First-principles data

DD-r2SCAN gives a C dopant on a Si site paired with a missing N atom in β-trisilicon tetranitride (lowest-energy structure taken separately for each charge) (remark: not checked against measurements) an E(3+/1+) - E_VBM of 1.28 eV, a pressure coefficient of ε(+3/+1) − EV of -26 meV/GPa and a d(EC − ET)/dp, +3/+1 level of 40 meV/GPa.